Calculated properties

Formula  Symmetry  Case  Method  Remark  Result
Tl  P63/mmc  (11-20) surface, 8.6 Å film  DFT (PBEsol)  doubtful  density of states within about 0.2 eV of the Fermi energy 0.442 states/eV per atom
Ru$_4$Cu$_3$Al$_3$  C2/m, No. 12  (100) surface, 21.8 Å thick film  DFT-LDA  -  density of states within about 0.2 eV of the Fermi energy 0.791 states/eV per atom
TiVO4  I-4m2  (100) surface, 7.5 Å film  DFT (PBE)  -  density of states within about 0.2 eV of the Fermi energy 0.348 states/eV per atom; electron spin polarization in an energy window around E$_F$ 70.67 %; maximum atom-resolved spin moment 0.775 μB
Ni  -  (110) film, about 7 Å thick  WC  -  density of states within about 0.2 eV of the Fermi energy 1.742 states/eV per atom; electron spin polarization in an energy window around E$_F$ -82.65 %; maximum atom-resolved spin moment 0.778 μB
ordered Mo$_{0.5}$W$_{0.5}$Si$_2$  P4/nmm, No. 129  (100) surface, 6.4 Å thick film  DFT (PBE)  -  density of states within about 0.2 eV of the Fermi energy 0.718 states/eV per atom
gray antimony (Sb)  -  (0001) surface, 11.1 Å thick film  PBE+D3(BJ)  doubtful  density of states within about 0.2 eV of the Fermi energy 0.066 states/eV per atom
SrAg$_2$AlSb  I4mm, No. 107  (100) surface, 4.4 Å thick film  DFT (PBE)  doubtful  density of states within about 0.2 eV of the Fermi energy 0.349 states/eV per atom
LuIn$_3$  Pm$\bar{3}$m, No. 221  (111) surface, 10.4 Å thick film  revPBE+D3(BJ)  doubtful  density of states within about 0.2 eV of the Fermi energy 0.475 states/eV per atom